Computed values

Compound, Space group, Method, Result
Ba₁₂Rh₂Au₅, C2/m, r2SCAN, nearest neighbours (Ba–Rh) 2.96 Å; nearest neighbours (Ba–Au) 3.14 Å
Li₃Fe₂HP₄O₁₄, P1̄, HSE06, calculated band gap 4.35 eV